Computed values

Formula  Space group  Theory  Result
LiAg5Br6  P3m1  r²SCAN+rVV10  calculated band gap 1.35 eV
C14H18N2O5  P-1  r²SCAN+rVV10  mean Bader charge (C) 0.38 e; mean Bader charge (H) 0.20 e; mean Bader charge (O) -1.24 e; mean Bader charge (N) -1.33 e
PdAg2Al6  Immm  r²SCAN  field gradient Vzz (Pd) 0.79 ×10²¹ V/m²; field gradient's asymmetry (Pd) 0.75; quadrupole coupling size (Pd) 12.7 MHz; highest NQR line (Pd) 3.49 MHz; field gradient Vzz (Ag) -0.65 ×10²¹ V/m²; field gradient's asymmetry (Ag) 0.02
IrGa  P213  r²SCAN  unscreened plasma energy of free electrons 2.15 eV; lowest plasmon 19.20 eV; sunlight absorbed by an opaque piece 49 %; daylight through a 10 nm film 24 %; mean interband ε2 from 800 to 2500 nm 21
Ni3PtN  Pm-3m  r²SCAN  field gradient Vzz (Ni) 2.24 ×10²¹ V/m²; field gradient's asymmetry (Ni) 0.00; quadrupole coupling size (Ni) 8.76 MHz; highest NQR line (Ni) 4.38 MHz; field gradient Vzz (Pt) 0.00 ×10²¹ V/m²; field gradient Vzz (N) 0.00 ×10²¹ V/m²
Rb2MgBr4  P21/m  r²SCAN+rVV10  distance to the next valence band 0.02 eV
FeRh6Zn  P4/mmm  r²SCAN  calculated band gap 0.00 eV
C11H17Br2N3Zn  P-1  HSE06  calculated least direct gap 3.59 eV; calculated band gap with spin-orbit coupling 3.50 eV
Ba2NiIr  R3m  r²SCAN+rVV10  mean Bader charge (Ba) 0.86 e; mean Bader charge (Ni) -0.38 e; mean Bader charge (Ir) -1.31 e
CaFe5O7  Cmcm  r²SCAN+U  mean Bader basin volume (Ca) 11.0 Å³; mean Bader basin volume (Fe) 8.7 Å³; mean Bader basin volume (O) 12.1 Å³
Ba2ReO5  Pnma  r²SCAN  bulk modulus 86 GPa
CH2N6O2  P-1  r²SCAN+rVV10  electrons per atom (filled shells, C 2p) 1.9; band centre from the valence band top (filled shells, C 2p) -6.77 eV; electrons per atom (filled shells, H 1s) 0.5; band centre from the valence band top (filled shells, H 1s) -7.34 eV; electrons per atom (filled shells, O 2p) 4.4; band centre from the valence band top (filled shells, O 2p) -2.64 eV
NaLaCl4  C2/c  r²SCAN+rVV10  electrons per atom (filled shells, La 5d) 1.5; electrons per atom (filled shells, La 4f) 0.2; band centre from the valence band top (filled shells, La 4f) -1.01 eV; electrons per atom (filled shells, Cl 3p) 5.5; band centre from the valence band top (filled shells, Cl 3p) -1.25 eV
Zr3Al5  Pmmm  r²SCAN  mean Bader charge (Zr) 0.81 e; mean Bader charge (Al) -0.48 e
Na2Co5Mo4O16Cl4  P-1  r²SCAN+U  elastic constant (C24) 0.1 GPa; elastic constant (C25) -2.8 GPa; elastic constant (C26) 3.1 GPa; elastic constant (C34) -3.5 GPa; elastic constant (C35) -4.4 GPa; elastic constant (C36) -1.7 GPa
GaSnBi2  P4/mmm  r²SCAN+rVV10  electrons per atom (filled shells, Ga 4s) 1.7; band centre from the Fermi level (filled shells, Ga 4s) -4.88 eV; electrons per atom (filled shells, Ga 4p) 1.5; electrons per atom (filled shells, Sn 5s) 1.7; band centre from the Fermi level (filled shells, Sn 5s) -6.52 eV; electrons per atom (filled shells, Sn 5p) 2.2